Calculated properties

At the r²SCAN level, an O atom (bonded to 3 In and 1 Zn at 1.97 to 2.37 Å) in underdense amorphous InGaZnO₄ of density 4.75 g/cm³ (no defects, quench #6) (remark: such values missed their lab check; a learned potential made the glass) shows a ¹⁷O QCC (C_Q) of 2.88 MHz and an electric-field-gradient (EFG) asymmetry η of 0.53. At the r²SCAN level, an O atom (bonded to 3 In; 3.08 Å from the defect) at an O vacancy holding one H (charge +1; as H on metal; the missing O was bonded to 3 In; nearest metals In at 2.0 Å, In at 2.2 Å, In at 2.5 Å, In at 3.2 Å and In at 3.7 Å) in amorphous form of In₂O₃ (remark: such values missed their lab check; a learned potential made the glass) shows a ¹⁷O QCC (C_Q) of 5.33 MHz and an electric-field-gradient (EFG) asymmetry η of 0.61. According to r²SCAN, an O atom (bonded to 3 In and 1 Zn at 1.97 to 2.26 Å) in non-crystalline In–Ga–Zn oxide with [In]:[Ga]:[Zn] = 2:1:1 (no defects, quench #2) (remark: such values missed their lab check; a learned potential made the glass) has a ¹⁷O QCC (C_Q) of -1.32 MHz and an electric-field-gradient (EFG) asymmetry η of 0.10. At the LAK on r²SCAN geometries level, an O atom (bonded to 4 In; 2.99 Å from the defect) at an O vacancy holding one H (charge -1; as H on metal; the missing O was bonded to 2 In and 1 Ga; nearest metals In at 1.7 Å, In at 1.8 Å, In at 2.1 Å, In at 3.0 Å and In at 3.6 Å) in non-crystalline In–Ga–Zn oxide with [In]:[Ga]:[Zn] = 4:1:1 (remark: such values missed their lab check; a learned potential made the glass; it may ionize in a larger cell; metals trap two of the electrons, and in HSE06 such forms are almost never as stable as charge +1) shows a ¹⁷O QCC (C_Q) of 1.95 MHz.